DFT results

Formula  Space group  System  Functional  Remark  Result  measured
orthorhombic GaTaO4  No. 65  -  vdW-DF2  -  hole effective mass m_h* harmonically averaged over directions 1.956 m_0; shear modulus (VRH average) 91.49 GPa; E_VRH 233.1 GPa; Poisson's ratio (Voigt–Reuss–Hill average) 0.274; polycrystalline longitudinal sound velocity 6.311 km s⁻¹  -
monoclinic Cd4SSe3  No. 6  -  r²SCAN  -  mean Cd–neighbor distance (4 nearest neighbors) 2.629 Å  -
monoclinic Mg2C3  No. 12  +1.5% (100) biaxial strain  r²SCAN  -  strain energy 2.083 meV atom⁻¹; direction-averaged in-plane stress σ_ip (positive for tension) 1.994 GPa  -
Lu2CS  P63/mmc  on the lattice of Sc2CS  r²SCAN  doubtful  phonon-induced electrical resistivity parallel to the basal plane at 300 K 38.25 μΩ cm; phonon-limited electrical resistivity ρ_c at 300 K 80.92 μΩ cm; electron-phonon coupling parameter 0.118; electronic mean free path at T = 300 K 23.62 nm  -
rhombohedral BaCuAs2  No. 166  -  r²SCAN  doubtful  mean Fermi velocity ⟨v_F⟩ 5.007 10⁵ m/s  -
tetragonal Ir2Cu  No. 139  -  GGA-PBEsol  -  lowest Γ-point phonon frequency excluding acoustic modes (imaginary reported as negative) 144.4 1/cm; phonon-induced electrical resistivity parallel to the basal plane at 300 K 12.37 μΩ cm; phonon-limited electrical resistivity ρ_c at 300 K 10.67 μΩ cm; electron-phonon coupling parameter 0.364; electronic mean free path at T = 300 K 6.955 nm  -
rhombohedral MgLu2GeO6  No. 146  +2.4% (0001) biaxial strain  GGA-PBEsol  -  cell volume per atom 11.4 Å³/atom  -
tetragonal AlAsO4  No. 141  -  r2SCAN+D4  doubtful: it includes the strain energy of another functional's geometry  enthalpy of formation -2.01 eV per atom  AlAsO4 (P3121): formation enthalpy -1431.1 kJ/mol (298.15 K)
tetragonal Al2SbAs  No. 123  uniaxially strained by +2.4% along [110]  HSE  without LO-TO splitting  top zone-centre optical mode 271 1/cm  -
rhombohedral ThCdNAs  No. 166  uniaxially strained by +1.5% along [11-20]  r²SCAN  -  cell volume per atom 21.1 Å³/atom  -
orthorhombic LaYO3  Pnma  -  r²SCAN  -  ε(0) 39.5  LaYO3 (Pnma): static permittivity 29 (film, La2O3 and Y2O3 combined 1:1)
infinite-layer LaNiO2  -  -3% equibiaxial strain in (100), other strain components zero  SevenNet-0 (machine-learned potential)  -  strain energy 22.25 meV atom⁻¹; direction-averaged in-plane stress σ_ip (positive for tension) -9.192 GPa  -